Simulation summary

Task: estimate the r2SCAN+rVV10 result for a 5-atom In cluster on Si(111), with one H on each top Si atom (remark: this method missed its lab check; reactions weren't searched for, so a lower one may exist).
Answer: energy of a form that breaks surface bonds, relative to the lowest intact form -0.51 eV

Task: estimate the ωB97M-V//ωB97X-D3(BJ) result for the reactant complex of the gas-phase ligand exchange CuCl + SiH2Cl2 → CuH + SiHCl3 (singlet) (remark: not checked against measurements).
Answer: enthalpy at 298 K relative to the separated reactants -80.1 kJ/mol

Q: What does RPBE//rev-vdW-DF2 give for the reaction Ni(acac)2(g) + 3/2 [Al(N(CH3)2)3]2(g) → NiAl(s) + 2 Al(N(CH3)2)2(acac)(g) + 5 CH3NCH2(g) + 5/2 H2(g) (acac: acetylacetonate) (remark: this method missed its lab check, putting depositions too far uphill)?
A: The electronic reaction energy is 2.12 eV, the reaction free energy with each gas at 1 bar (200 °C) is -4.34 eV, the reaction free energy with each gas at 1 bar (300 °C) is -5.48 eV and the reaction free energy with each gas at 1 bar (400 °C) is -6.62 eV.

Q: What does ωB97M-V//ωB97X-D3(BJ) give for the gas-phase fragmentation of RuO2I⁺ to O⁺ and neutral RuOI (remark: not checked against measurements; unsure, as CCSD(T) disagrees; a ground state's spin is unsure)?
A: The dissociation energy at 0 K is 8.60 eV.